DFT results

tetragonal ordered In₀.₈Ga₀.₂P (space group I-4), -4.5% strain applied along the [100] axis by DFT-PBEsol (remark: without LO-TO splitting) -> highest Γ-point phonon frequency 358 cm-1
orthorhombic As₂BaCuSr (space group Cmc2₁), under +1.5% shear between [001] and [010] by hybrid DFT (HSE06) -> theoretical energy band gap 0.00 eV
Mg2Mn3O8 (space group P63mc) by DFT (LDA) -> magnetic moment per atom 0.69 μB/atom
orthorhombic InN₄Sc₂Y (space group Pmm2), ε_biax = -1% in the (010) plane by SCAN0 -> theoretical energy band gap 2.88 eV